* hydroxylated α-cristobalite SiO2(101) (single silanols, 4.9 OH/nm²), band of the C-C stretch of CH bonded to two C and Hf (the higher in wavenumber of 2 such; 2 modes per cell) at the reacting site after the step O-Hf(C5H5)(NMe2)(OH)* + H2O → O-Hf(C5H5)(OH)2* + HNMe2 (earlier: HfCp(NMe2)3 binds at O-H and loses NMe2 as HNMe2, then H2O replaces the grafted group's NMe2 with OH, releasing HNMe2), 1.6 nm² cell: r2SCAN+rVV10 (remark: the product may have lower forms) average length of the bonds undergoing the stretching vibration 1.417 Å, Cartesian interatomic force constant along the bond 28.8 eV/Å²